Simulation summary

According to rev-vdW-DF2, the band of the W-O stretch of O bonded to Mo and W (mixed with the Mo-O stretch of O bonded to Mo and W; one mode per cell) at the reacting site after the step MoOCl4 → MoOCl3* + Cl* on clean W(110) (cell covering 1.1 square nanometres) (remark: such values missed their lab check in r2SCAN+rVV10; the product may have lower forms) has a harmonic wavenumber of 611 cm-1.

According to rev-vdW-DF2, the band of the bend of OH bonded to Al (one mode per cell) at the reacting site after the step O-AlMe(OiPr)* + H2O → O-Al(OH)(OiPr)* + CH4 (earlier: AlMe2(OiPr) monomer binds at O-H and loses Me as CH4) on amorphous InGaZnO4 with 6.9 OH per nm² (1.2 nm² cell) (remark: such values missed their lab check in r2SCAN+rVV10; one small patch, and a learned potential made the glass; the product may have lower forms) has a harmonic wavenumber of 633 cm-1.

At the rev-vdW-DF2 level, the band of the Ge-B stretch of BH2 bonded to Ge and Si (mixed with the bend of SiH bonded to B and two Si; skeletal bend at SiH bonded to B and two Si; the lower in wavenumber of 2 such; one mode per cell) at the reacting site after the step BH3(g) → BH2* + H* (at the two atoms of one dimer (bare Si and bare Ge)) on (001) face of silicon (2×1 structure, rest of the surface covered with H) (cell covering 2.4 square nanometres) (remark: other bonds also changed, which the equation doesn't show; the product may have lower forms) shows a harmonic wavenumber of 513 cm-1.

At the DFT-PBEsol level, the band of the rock of CH3 bonded to Al and Rh (the lower in wavenumber of 2 such; one mode per cell) at the reacting site before the step Cl* + AlMe2* → AlMe2Cl (earlier: AlMe2Cl monomer dissociates at its bond to Cl) on bare Rh(111) (1.0 nm² cell) (remark: such values missed their lab check in r2SCAN+rVV10) shows a harmonic wavenumber of 570 cm-1.

At the DFT-PBEsol level, the band of the bend of OH bonded to two Al (the 2nd highest in wavenumber of 3 such; one mode per cell) at the reacting site after the step O-H* + SiPh(OMe)3 → O-SiPh(OMe)2* + MeOH on (0001)-oriented α-Al₂O₃ with a hydroxylated surface (15.3 bridging OH sites/nm²) (cell covering 1.4 square nanometres) (remark: such values missed their lab check in r2SCAN+rVV10; the product may have lower forms) shows a harmonic wavenumber of 882 cm-1.

At the r2SCAN+rVV10 level, a gain peak (mostly the N-H stretch of NH bonded to two Si; the lower in wavenumber of 2 such) in the infrared difference spectrum (after less before, reacting groups only, field normal to the surface, 20 cm-1 line width) of the step N-H* + Hf(NMe2)4 → N-Hf(NMe2)3* + HNMe2 on β-Si₃N₄(101̄0) with 4.5 NH₂/nm² and 4.5 NH/nm² (cell covering 1.3 square nanometres) (remark: such values missed their lab check in r2SCAN+rVV10; the product may have lower forms) shows a harmonic wavenumber of 3538 cm-1.

According to r2SCAN+rVV10, the band of the Si-O stretch of OH bonded to Si (mixed with the bend of OH bonded to Si; motion of the slab's own bonds; the higher in wavenumber of 2 such; 5 modes per cell) at the reacting site before the step B-O-H* + HfCl4 → B-O-HfCl3* + HCl (earlier: BCl3 binds at O-H and loses Cl as HCl, then H2O replaces the grafted group's Cl with OH, releasing HCl (twice)) on low-cristobalite SiO₂(101) (single-silanol coverage: 4.9 nm⁻²) (cell covering 1.6 square nanometres) (remark: such values missed their lab check in r2SCAN+rVV10) has a harmonic wavenumber (intensity-weighted mean) of 953 cm-1.

According to DFT-PBEsol, B on Ge's site next to interstitial O in diamond-cubic Ge (Fd-3m) (at the measured lattice, charge -1, C1 but nearly Cs symmetry, local vibrational mode: the 3rd highest of 5, mainly a stretch of Ge-B) has a harmonic wavenumber (64-site cell, one k-point) of 544 cm-1.